formula	space group	method	result
tetragonal Ti3Te2	I4/mmm, no. 139	r2SCAN+rVV10	ratio of the second-largest to the largest principal plasma energy 0.99; solar absorptance of a flat surface 54 %; luminous transmittance in daylight (10 nm film) 31 %; −ε′/ε″ (633 nm) 0.00; optical reflectance for 633 nm light 48 %; reflectance contrast between polarisations at 633 nm 14 points
monoclinic YSc3S6	P21/m, no. 11	a photodiode's simulation (drift-diffusion, with HSE06's gap and AMSET on r2SCAN's bands)	photodiode f_3dB 15.28 GHz; bandwidth-efficiency product 15.16 GHz; saturation photocurrent density 3016.4 A/cm²
trigonal lithium strontium orthosilicate	P3121, no. 152	phonons at Γ and the response to a field (r2SCAN)	static permittivity entered in the AMSET transport calculation 7.9; effective polar optical phonon energy 62 meV
tetragonal LaYIn6	P4/mmm, no. 123	DFT (r2SCAN)	root-mean-square band velocity at EF 8.04 10⁵ m/s; plasma frequency for light polarized along a 5.75 eV; plasma frequency along the b axis 5.75 eV; ħω_p,c 5.84 eV
orthorhombic HgZn3O4	Pmn21, no. 31	DFT (r2SCAN)	G-modulus 29 GPa; Young's modulus (Y) 81 GPa
monoclinic Cu2HgGeTe2Se2(111)	C2, no. 5	DFT (r2SCAN)	surface energy 0.37 J/m2
AlB2-type hafnium diboride	P6/mmm, no. 191	r2SCAN+rVV10	magnetic moment 0.00 μB per atom
cubic CaTm2O4	Fd-3m, no. 227	hybrid DFT (HSE06)	largest eigenvalue of the κl tensor at 300 K (HSE06 + BTE) 14.74 W/mK